When HCl on bare C-type (bixbyite) Y2O3(111) (intact molecule, surface coverage 0.52 nm^-2) is calculated with r2SCAN+rVV10 (remark: at best metastable, as a reacted form is lower in r2SCAN+rVV10), the shortest interfacial Cl-Y bond, adsorbate Cl to substrate Y is 3.26 angstrom and the largest Δr(Cl–H) upon adsorption is 0.009 angstrom.